formula  system  functional  remark  lowest formation energy of an interfacial Ru vacancy (against bulk Ru) [eV]  lowest formation energy of an interfacial Ru interstitial (against bulk Ru) [eV]
coincidence interface of Ru(0001) with O-terminated α-quartz SiO2(0001)  13:4 surface unit cells, twist angle 13.9°, in-plane strain in SiO₂ of -0.9% and -0.9%  DFT (r2SCAN)  an idealized interface  0.48  1.00